formula  case  functional  remark  result
slab model of the monoclinic Hf0.5Zr0.5O2 (-111) surface (P21/c, free-standing, 5 cation layers)  Hf and Zr in alternate planes, at +1.5% biaxial strain, bare  r2SCAN+rVV10  not checked against measurements; the k-mesh can miss a band edge  ionisation energy (mean of both faces) 6.77 eV; electron affinity (mean of both faces) 2.76 eV; computed band gap (counting any surface states) 4.01 eV
slab model of the monoclinic ZrO2 (-111) surface (P21/c, free-standing, 5 cation layers)  with 4 × (O replaced by NH) on each face per 44 Å² cell  r2SCAN+rVV10  not checked against measurements; sensitive to the arrangement of H; the k-mesh can miss a band edge  ionisation energy (mean of both faces) 4.84 eV; electron affinity (mean of both faces) 1.25 eV; computed band gap (counting any surface states) 3.60 eV
isolated slab with 8 metal-atom layers built from bulk ferroelectric Pca21 HfO2 in the (101) orientation  polar axis c, with 1 HF taken up on each face per 36 Å² cell  HSE06 on r2SCAN+rVV10 geometries  this method missed its lab check; sensitive to the arrangement of H; the k-mesh can miss a band edge  ionisation energy (from the bulk band edge, polarization's positive face) 7.32 eV; ionisation energy (from the bulk band edge, polarization's negative face) 10.09 eV